Within r²SCAN, an O atom (bonded to 2 In and 3 Zn; to 2 In and 2 Zn without the defect; 2.48 Å from the defect) at an O vacancy holding one H (charge +1; as H on metal; the missing O was bonded to 1 In, 1 Ga and 2 Zn; nearest metals Zn at 1.7 Å, Zn at 1.8 Å, Ga at 2.1 Å, In at 3.0 Å and Zn at 3.2 Å) in a-InGaZnO$_{4}$ obtained at a quenching rate of 3 K ps⁻¹ (remark: such values missed their lab check; a learned potential made the glass; includes a lasting rearrangement of the glass) is found to have a ¹⁷O C_Q of 1.85 MHz and an EFG asymmetry parameter η of 0.87.